First-principles data

Formula & System & Functional & Remark & Result \\
\hline
a shorted capacitor of polar (Pca21) Hf0.5Zr0.5O2 (111) between Ru(0001) electrodes & 8 cation planes thick, ordered alloy, hcp Ru strained to fit the film, abrupt single-domain model, polarization counted from cubic fluorite, at the interface that the polarization points away from & r2SCAN+rVV10 & not checked against measurements & areal density of contacts from the film's O to the electrode's Ru 11.0 per nm²; shortest length of contacts from the film's O to the electrode's Ru 1.98 Å; mean length of contacts from the film's O to the electrode's Ru 2.18 Å; areal density of contacts from the film's Zr to the electrode's Ru 17.7 per nm²; shortest length of contacts from the film's Zr to the electrode's Ru 2.96 Å; mean length of contacts from the film's Zr to the electrode's Ru 3.44 Å \\
short-circuited SrRuO3/PbTiO3/SrRuO3 (001) capacitor with a tetragonal P4mm film and RuO2-terminated electrodes & 17 cation planes thick, ending in PbO, at -2% biaxial strain, cubic perovskite SrRuO3 strained to fit the film, abrupt single-domain model, at the interface that the polarization points toward & r2SCAN+rVV10 & not checked against measurements & areal density of contacts from the film's O to the electrode's Ru 6.9 per nm²; shortest length of contacts from the film's O to the electrode's Ru 2.24 Å; mean length of contacts from the film's O to the electrode's Ru 2.24 Å; areal density of contacts from the film's Pb to the electrode's O 27.7 per nm²; shortest length of contacts from the film's Pb to the electrode's O 2.51 Å; mean length of contacts from the film's Pb to the electrode's O 2.51 Å \\